DFT results

a freestanding ZrO2 membrane with (010) faces and 6 cation layers, derived from the monoclinic P21/c polymorph (surface loading of 1 HCl for every 27 Å² of each face) was studied in one-shot HSE06 on r2SCAN+rVV10 orbitals and geometries (remark: not checked against measurements; sensitive to the arrangement of H; the k-mesh can miss a band edge), where its electron affinity E_vac − E_C (bulk E_C, avg. of both faces) equals 3.79 eV.
Within r2SCAN ΔSCF on r2SCAN+rVV10 geometries, a surface W atom (bonded to 10 W, and to 2 C of the adsorbate; 0.2 Å above the adsorbate-free surface's top heavy atom) beside the adsorbed product of the step Ru(dmbd)(CO)3 → Ru(dmbd)(CO)2* + CO* (dmbd = 2,3-dimethylbutadiene) on pristine W(110) (areal coverage of 0.88 per square nanometer) (remark: its lab check passed, but had no case like this; the product may have lower forms) is found to have a W 4f7/2 BE (vs. E_F, one-point calibration to experiment) of 31.44 eV, a XPS chemical shift of W 4f7/2 from the substrate component of 0.04 eV, a W 4f7/2 initial-state shift vs. the substrate line of 0.14 eV and a relaxation contribution to the W 4f7/2 chemical shift with respect to the substrate peak of -0.10 eV.
Within RPBE//rev-vdW-DF2, the reaction Al(dmap)(CH3)* → Al(dmap)* + CH3* on Cu(111) (dmap: 1-dimethylamino-2-propoxide) is found to have an E_a from the adsorbed reactant of 0.62 eV.
the gas-phase dissociative electron attachment e⁻ + HCOOMe → CH2OCHO + H⁻ (parent molecule: methyl formate) was studied in PBE0-D3(BJ)//ωB97X-D3(BJ) (remark: not checked against measurements), where its thermochemical threshold at 0 K equals 3.46 eV.
An O atom (bonded to 2 Ga and 2 Zn; 3.55 Å from the defect) at an O vacancy holding one H (charge +1; as H on metal; the missing O was bonded to 1 Ga and 3 Zn; nearest metals Ga at 1.8 Å, Zn at 1.9 Å, Zn at 2.4 Å, Zn at 3.0 Å and Zn at 3.2 Å) in amorphous Ga-Zn oxide (Ga:Zn = 1:2) was studied in HSE06 on r2SCAN geometries (remark: such values missed their lab check; a learned potential made the glass), where its NQCC C_Q for ¹⁷O equals 3.79 MHz.
Within HSE06 hybrid DFT, the point defect Ni(C) in cubic C (space group Fd-3m, No. 227) (total magnetic moment 3 μB for q = -1 and 2 μB for q = -2) (remark: such energies were too low in their lab check) is found to have a vertical photoluminescence energy for electron capture at charge -1 of 0.43 eV, a vertical photoionization energy for electron emission from charge state -2 of 0.82 eV, an E_em^vert (h⁺ capture, initial q = -2) of 4.48 eV and an E_opt (vertical), hole photoionization to the valence band from charge -1 of 4.87 eV.
Within r2SCAN on HSE06 geometries, O on C's site next to O on C's site in 4H-SiC (space group P63mc) (4H polytype, charge +1, spin 1/2, on the hexagonal site of C and the hexagonal site of C, about C1 symmetry, nucleus: O with 3 Si at 1.81 to 1.87 Å, part of the defect, 3.91 Å from the atom with the most spin) (remark: this charge is never the stable one) is found to have an electric quadrupole interaction constant eQV_zz/h of O-17 of 6.58 MHz and a spin-up minus spin-down electron count in the atom's Voronoi cell of 0.005 electrons.
Within r2SCAN+rVV10, the reaction CoCp2 → Co(C5H5)* + C5H5* (CoCp2 = bis(cyclopentadienyl)cobalt) at a full inhibitor layer of acetylacetone (enol) (bound by Hacac → C5H7O2* + ½ H2; 2.7 per nm²) on bare Co(0001) surface (1.47 nm² surface unit cell) (remark: not checked against measurements; a structure isn't fully relaxed; a surface atom is drawn up, over an unknown barrier; from a constrained structure, not a true saddle; the inhibitors move aside, over an unknown barrier) is found to have an E_TS relative to the separated reactants of 4.06 eV, a surface reaction barrier starting from the adsorbed state of 4.68 eV and a ΔE_TS, inhibited minus uninhibited surface, each at its best site of 5.24 eV.